CuZn2Al in I4/mmm, Cu_Al[0] center, 36-atom supercell | r²SCAN | mean outward shift of the defect site's first shell of neighbours -0.032 Å | largest shift of a host atom 0.055 Å
Pt5TlAs in P4/mmm, Pt_As[0] center, 28-atom supercell | r²SCAN | mean outward shift of the defect site's first shell of neighbours 0.088 Å | largest shift of a host atom 0.099 Å
Mg2Pd3Sn2 in R3m, Mg_Pd[0] center (site 1 of 3), 28-atom supercell | r²SCAN (remark: doubtful: the result may have an error that comes from the set-up or the analysis) | mean outward shift of the defect site's first shell of neighbours 0.049 Å
Ge6SSe3Te2 in P1, neutral Ge-on-Se antisite (site 1 of 3), 36-atom cell | GGA-PBEsol | mean outward shift of the defect site's first shell of neighbours -0.070 Å | largest shift of a host atom 0.131 Å
HfZr4C4 in I4/m, neutral Zr vacancy, 36-atom cell | r²SCAN | mean outward shift of the defect site's first shell of neighbours 0.130 Å | largest shift of a host atom 0.167 Å
Cs2CaCd2S4 in C2/m, V_Cd[0] center, 36-atom supercell | r²SCAN | mean outward shift of the defect site's first shell of neighbours 0.070 Å | largest shift of a host atom 0.265 Å
Hf5Rh4Cu in P4/mmm, Cu_Rh[0] center (next to 1 Cu, 8 Hf and 5 Rh), 40-atom supercell | r²SCAN | mean outward shift of the defect site's first shell of neighbours -0.012 Å | largest shift of a host atom 0.107 Å
ordered In0.2Al0.8Sb in I-4m2, V_Sb[0] center (site 3 of 3), 30-atom supercell | r²SCAN | mean outward shift of the defect site's first shell of neighbours -0.233 Å | largest shift of a host atom 1.032 Å
ordered Sn0.25Si0.75 in P1, V_Si[0] center (site 2 of 6), 32-atom supercell | r²SCAN | mean outward shift of the defect site's first shell of neighbours -0.280 Å | largest shift of a host atom 0.426 Å
MgPtPdAu in Pmmm, Pd_Pt[0] center, 32-atom supercell | r²SCAN | mean outward shift of the defect site's first shell of neighbours 0.001 Å | largest shift of a host atom 0.011 Å
CuGaSn3O8 in Cm, V_Sn[0] center (site 2 of 2), 26-atom supercell | GGA-PBEsol | mean outward shift of the defect site's first shell of neighbours 0.217 Å | largest shift of a host atom 1.095 Å
PtNiCu2Al6 in P3m1, V_Cu[0] center (next to 8 Al and 3 Pt), 30-atom supercell | r²SCAN | mean outward shift of the defect site's first shell of neighbours -0.036 Å | largest shift of a host atom 0.105 Å